compound; symmetry; system; method; remark; result
ordered Cd₀.₇₅Zn₀.₂₅Te; I4̄2m; -; PBEsol; -; "elastic constant C44 22.75 GPa; Poisson's ratio (Hill average) 0.334; longitudinal speed of sound in a polycrystal 3.356 km/s; transverse speed of sound in a polycrystal 1.675 km/s; elastic Debye temperature 175.9 K"
Sb2SeTe2; P-1; Cl substituting for Se (6-fold site), 1 in 6; r2SCAN+D4; doubtful: it includes the strain energy of another functional's geometry; substitution energy -0.19 eV
Au₃Ca₃Mg₂; P6₃/mcm; neutral antisite gold on the magnesium sublattice, supercell size: 32 atoms, reference: pure elements; AM05; doubtful: it includes the strain energy of another functional's geometry; formation energy -0.13 eV
ordered Ba₀.₅Sr₀.₅AgZn; P3̄m1; neutral missing silver atom, supercell size: 24 atoms, reference: pure elements; TM; doubtful: it includes the strain energy of another functional's geometry; formation energy 0.74 eV
Ir₆Nb₇; R3̄m; -; MS-B86bl; -; density of states within about 0.4 eV of the Fermi level 0.834 states/eV per atom
Zr2ZnSi; Amm2; -; PET-OMat-S (machine-learned potential); -; lowest optical phonon at the zone centre (negative if imaginary) 129.2 cm⁻¹
MgYAu4Zn2; -; (11-20) film, about 9 Å thick; HSE06; -; computed band gap 0.00 eV
Ga5Al3P8; Cm; neutral P vacancy (site 5 of 8), 32-atom cell; HSE06; -; "computed widest gap near the Fermi level 0.708 eV; computed gap between filled and empty levels 0.000 eV"
ordered Fe₂Se₀.₅S₂.₅; C2; -; HSE06; doubtful: it includes the strain energy of another functional's geometry; energy of mixing from Fe2Se3 and Fe2S3 in the R-3c structure 9.893 meV/atom
Cd₂HgSeTe₂; I4̄m2; -; r2SCAN; -; bulk modulus 44 GPa
AgLaPt₄; F4̄3m; substitutional copper impurity at the platinum site, 1 out of 16; r2SCAN; -; "lattice constant a 7.617 Å; mean distance from the doped site to its 6 nearest neighbours 2.634 Å; change in volume per atom -0.812 %"
(001) Ba₅Bi₂O₂ surface; C2/m; 15.5 Å thick film; HSE06; -; ionization energy 2.99 eV
CdSn₅Te₆; C2/m; neutral cadmium interstitial, supercell size: 36 atoms, reference: pure elements; MACE-MPA-0 (machine-learned potential); -; formation energy 0.90 eV
BaGa₂MgZn; I4̄m2; -; PET-MAD-S 1.6 (machine-learned potential); -; formation energy -0.38 eV/atom
LiTlSe2; I-42d; (110) surface, 10.5 Å film; sX-LDA; -; computed smallest direct gap 1.733 eV
cubic yttrium(III) oxide; -; substitutional cerium impurity at the yttrium site (site 1 of 2), 1 out of 16; PBEsol; -; "net spin moment of the cell 1 μB; largest spin moment on one atom 0.824 μB"
(110) Co₂NiPd₂ surface; I4mm; 3.7 Å thick film; MACE-MPA-0 (machine-learned potential); -; surface energy 1.86 J/m2
Gd4Sb3; I-43d; Sr substituting for Gd, 1 in 16; LDA; -; "density of states within about 0.4 eV of the Fermi level 3.029 states/eV per atom; spin polarisation near the Fermi level -73.23 %; net spin moment of the cell 108.3 μB; largest spin moment on one atom 7.018 μB"
CaHfIr; P4/nmm; Ta substituting for Hf, 1 in 8; r2SCAN+SOC; -; substitution energy 0.57 eV
ordered Ba₀.₇₅Sr₀.₂₅InP; I4mm; -; optB88-vdW; doubtful: it includes the strain energy of another functional's geometry; energy of mixing from SrInP and BaInP in the P4/nmm structure 10.76 meV/atom
B₂F₈V; C2/m; -; r2SCAN+D3(BJ); -; largest spin moment on one atom 2.453 μB
ordered Mg₀.₃₇₅Zn₀.₆₂₅S₀.₆₂₅Se₀.₃₇₅; P3m1; substitutional tellurium impurity at the selenium site (site 3 of 3), 1 out of 12; r2SCAN; -; "lattice constant a 3.969 Å; lattice constant c 25.90 Å; mean distance from the doped site to its 4 nearest neighbours 2.567 Å; change in volume per atom 0.804 %"
tetragonal germanium oxide; -; substitutional cobalt impurity at the germanium site, 1 out of 16; r2SCAN; -; "net spin moment of the cell 3 μB; largest spin moment on one atom 2.234 μB"
Bi₅S₃SbTe₆; -; neutral missing sulfur atom (site 2 of 3) in a sheet, supercell size: 30 atoms; r2SCAN; doubtful: the cells may differ in a second way, such as a distortion that only some of them made, so their differences needn't come from the stated change; ionization energy 5.13 eV